Computed values

Formula  System  Theory  Remark  Result
a free-standing (101) film of 6 cation layers cut from rutile (P42/mnm) GeO2  2×1 cell, with 1 × (O replaced by 2 Cl) on each face per 46 Å² cell  one-shot HSE06 on r2SCAN+rVV10 orbitals and geometries  this method missed its lab check; the k-mesh can miss a band edge  ionization energy from the bulk VBM at the surface with the higher vacuum level 9.22 eV; bulk-referenced ionization potential on the side with the lower vacuum level 9.18 eV
free-standing Hf0.5Zr0.5O2 slab (parent phase: polar orthorhombic Pca21, orientation: (111), cation layers: 10)  c as the polar axis, Hf layers alternating with Zr layers, 45 Å² surface cell with 4 H2O added to each side and 1 H⁺ removed from the positive side and placed on the negative side  one-shot HSE06 on r2SCAN+rVV10 orbitals and geometries  this method missed its lab check; some molecules are loosely bound and turn easily; sensitive to the arrangement of H; the k-mesh can miss a band edge  ionization energy (IE) from the bulk VBM at the face with positive polarization charge 6.63 eV; depth of the bulk valence band maximum below the vacuum level of the negative polar face 5.78 eV
freestanding (-111)-oriented monoclinic Hf0.5Zr0.5O2 (P21/c) thin film with a thickness of 6 cation layers  Hf and Zr in alternate planes, bare, doped with 1 Y for Hf and 1 interstitial H per 44 Å² cell, dopants in the middle layers  one-shot HSE06 on r2SCAN+rVV10 orbitals and geometries  not checked against measurements; the k-mesh can miss a band edge  ionization potential (IP) at the face with the higher vacuum level 7.62 eV; IP (surface with the lower vacuum level) 7.46 eV; electron affinity of the surface with the higher vacuum level 2.45 eV; electron affinity of the surface with the lower vacuum level 2.29 eV; calculated band gap (counting any surface states) 5.2 eV
unsupported 6-cation-layer Hf0.5Zr0.5O2 (101) slab cleaved from the tetragonal P42/nmc phase  indexed on a 3.6 × 3.6 × 5.2 Å cell, Hf and Zr in alternate planes, with 2 H2O taken up on each face, doped with 1 Sr for Hf and 1 O vacancy per 45 Å² cell, dopants in the outermost cation layer at the face with the higher vacuum level before doping  r2SCAN+rVV10  not checked against measurements; sensitive to the arrangement of H; the k-mesh can miss a band edge  ionisation potential at the surface with the higher vacuum level before doping 5.52 eV; ionisation energy at the face with the lower vacuum level before doping 6.90 eV; EA, face with the higher undoped vacuum level 0.87 eV; EA of the face with the lower vacuum level before doping 2.25 eV; calculated band gap (counting any surface states) 4.7 eV
a free-standing (001) film of 6 cation layers cut from polar orthorhombic (Pca21) HfO2  polar axis c, 1×2 cell, with 2 × (OH⁻ added on the positive face and H⁺ added on the negative face), doped with 1 Ca for Hf and 1 O vacancy per 52 Å² cell, dopants in the outermost cation layer at the polarization's negative face  r2SCAN+rVV10  not checked against measurements; sensitive to the arrangement of H; the k-mesh can miss a band edge  ionization energy (IE) at the face with negative polarization charge 6.60 eV; χ (P⁻ surface) 2.25 eV
free-standing ZrO2 slab (parent phase: polar orthorhombic Pca21, orientation: (100), cation layers: 6)  c-polar, 1×2 surface cell (51 Å²), clean faces, 1 Ca_Zr + 1 V_O, in the middle of the film  r2SCAN+rVV10  not checked against measurements; the doped film is only metastable; the k-mesh can miss a band edge  ionization potential (IP) at the face with the higher vacuum level 7.58 eV; IP (surface with the lower vacuum level) 7.19 eV; electron affinity of the surface with the higher vacuum level 3.93 eV; electron affinity of the surface with the lower vacuum level 3.54 eV; calculated band gap (counting any surface states) 3.6 eV
freestanding (101)-oriented monoclinic ZrO2 (P21/c) thin film with a thickness of 8 cation layers  H2O coverage of 3 per 42 Å² on each side  one-shot HSE06 on r2SCAN+rVV10 orbitals and geometries  this method missed its lab check; sensitive to the arrangement of H; the k-mesh can miss a band edge  depth of the bulk valence band maximum below the average of the two surface vacuum levels 6.91 eV
a free-standing (111) film of 6 cation layers cut from monoclinic (P21/c) ZrO2  bare, doped with 2 Gd for Zr and 1 O vacancy per 49 Å² cell, dopants in the second cation layer  one-shot HSE06 on r2SCAN+rVV10 orbitals and geometries  not checked against measurements; the k-mesh can miss a band edge; 4f levels left out  depth of the valence band maximum below the vacuum level of the face near the dopants 7.13 eV; IP (far surface) 7.86 eV; electron affinity χ on the dopant side 2.19 eV; EA (far face) 2.92 eV; calculated band gap (counting any surface states) 4.9 eV